Pca2₁ Hf₀.₅Zr₀.₅O₂ with 12.5% Y on cation sites, compensated by vacancies on 3.12% of O sites, +2% biaxially strained (001) film, disorder represented by a single Hf₁₄Zr₁₄Y₄O₆₂ SQS, concerted polarization flip via Pbcm as the oxygens pass between cations from one side of their plane to the other
functional: DFT (PBEsol)
remark: the same calculation in r2SCAN+rVV10 missed its lab check; real films switch at far lower fields
theoretical intrinsic coercivity from the steepest slope of the polarization-reversal path, forward: 16.9 MV/cm
intrinsic coercive field for backward switching, from the steepest slope of the energy path: 26.5 MV/cm